Simulation summary

## Ba2SrWO6 [I4/m]
r2SCAN+SOC results
spin-orbit-induced spin splitting in the valence band: 0.00 meV
valence-band spin-splitting strength αv: 0.00 eV Å
conduction band spin-splitting energy: 0.00 meV
conduction band spin splitting parameter αc: 0.00 eV Å

## CuAl2AsSe2 [I-4m2]
r2SCAN+SOC results
spin-orbit-induced spin splitting in the valence band: 0.00 meV
valence-band spin-splitting strength αv: 0.06 eV Å
conduction band spin-splitting energy: 0.00 meV

## copper oxide (Cu2O) [I4_1/amd]
r2SCAN+SOC results
spin-orbit-induced spin splitting in the valence band: 0.00 meV
valence-band spin-splitting strength αv: 0.00 eV Å
conduction band spin-splitting energy: 0.00 meV
conduction band spin splitting parameter αc: 0.00 eV Å

## BiSc2NbO8 [Cmmm]
r2SCAN+SOC results
spin-orbit-induced spin splitting in the valence band: 0.00 meV
valence-band spin-splitting strength αv: 0.00 eV Å
conduction band spin-splitting energy: 0.00 meV
conduction band spin splitting parameter αc: 0.00 eV Å

## AgBF4 [Pnma]
r2SCAN+SOC results
spin-orbit-induced spin splitting in the valence band: 0.00 meV
valence-band spin-splitting strength αv: 0.00 eV Å
conduction band spin-splitting energy: 0.00 meV
conduction band spin splitting parameter αc: 0.00 eV Å

## rubidium protactinium nitride (RbPaN2) [R-3m]
r2SCAN+SOC results
spin-orbit-induced spin splitting in the valence band: 0.00 meV
valence-band spin-splitting strength αv: 0.00 eV Å
conduction band spin-splitting energy: 0.00 meV
conduction band spin splitting parameter αc: 0.00 eV Å

## ClLa6N3S4 [Pnma]
r2SCAN+SOC results
spin-orbit-induced spin splitting in the valence band: 0.00 meV
valence-band spin-splitting strength αv: 0.00 eV Å
conduction band spin-splitting energy: 0.00 meV
conduction band spin splitting parameter αc: 0.00 eV Å

## Cs2RbSn2Br7 [I4/mmm]
r2SCAN+SOC results
spin-orbit-induced spin splitting in the valence band: 0.00 meV
valence-band spin-splitting strength αv: 0.00 eV Å
conduction band spin-splitting energy: 0.00 meV
conduction band spin splitting parameter αc: 0.00 eV Å

## strontium yttrium silver sulfide (SrYAgS3) [Cmcm]
r2SCAN+SOC results
spin-orbit-induced spin splitting in the valence band: 0.00 meV
valence-band spin-splitting strength αv: 0.00 eV Å
conduction band spin-splitting energy: 0.00 meV
conduction band spin splitting parameter αc: 0.00 eV Å

## F2OTi [C222_1]
r2SCAN+SOC results
spin-orbit-induced spin splitting in the valence band: 8 meV
conduction band spin-splitting energy: 2 meV

## Pb4Ti2Ta2O13 [Imm2]
r2SCAN+SOC results
spin-orbit-induced spin splitting in the valence band: 17 meV
conduction band spin-splitting energy: 0.00 meV
conduction band spin splitting parameter αc: 0.11 eV Å

## GeHgSe4Sr [Ama2]
r2SCAN+SOC results
spin-orbit-induced spin splitting in the valence band: 0.00 meV
valence-band spin-splitting strength αv: 0.10 eV Å
conduction band spin-splitting energy: 3 meV
conduction band spin splitting parameter αc: 0.14 eV Å